DFT results

With PBEsol (partly with r²SCAN force constants) + T-matrix and Boltzmann transport, we obtain for the nitrogen interstitial in 3C-silicon carbide (space group F-43m) (charge +1, 2 unpaired electrons, no free-carrier scattering, 1e20 defects/cm³) (remark: the same calculation in r2SCAN missed its lab check on dopants that give free carriers; the defect's scattering is probably a little low; leaves out scattering by the defect's spin or reorientation; may not be converged in the phonon mesh; from a small supercell, whose images affect the defect strongly) a suppression of the phonon thermal conductivity at 300 K of 55 % and an increase in inverse thermal conductivity at 300 K of 2.5 m K/kW.